Simulation summary

* chalcopyrite copper gallium disulfide (I$\bar{4}$2d): HSE theoretical smallest valence-to-conduction band separation at the same k-point 2.15 eV, ρ$_{calc}$ 4.33 g cm⁻³; vs experiment: band gap = 2.43 eV (chalcopyrite, 300 K), density = 4.36 g/cm³ (gallite)
* B1 beryllia: r²SCAN E$_{f}$ -2.47 eV atom⁻¹; vs experiment: BeO (wurtzite, P63mc): formation enthalpy = -609.6 kJ/mol (298 K)
* cubic Co$_{4}$Mn$_{3}$Ti (Im$\bar{3}$m), transition: Curie: PBE force theorem, mean field mean-field Curie temperature from the magnetic force theorem 1333 K
* monoclinic silicon (Si) (C2/c): GGA-PBE magnetization M 0.00 μB per atom
* FePS (P21/c): HSE theoretical energy band gap 2.10 eV; vs experiment: band gap = 0.25 eV (arsenopyrite type, ceramic, thermal gap, from resistivity above 500 K, resistivity vs temperature)
* monoclinic B$_{8}$FeV$_{11}$ (P2/m): r²SCAN ρ$_{calc}$ 6.03 g cm⁻³, formation energy ΔE$_{cp}$ relative to the most competing phases 17 meV per atom, cohesive energy of the solid 6.04 eV atom⁻¹, D(E$_{F}$) 0.36 per eV per atom
* triclinic Pd$_{3}$Zn$_{4}$ (P$\bar{1}$): r²SCAN magnetization M 0.00 μB per atom
* orthorhombic CaGeLi$_{2}$ (Pmmn): HSE mean atomic volume 21.0 Å3/atom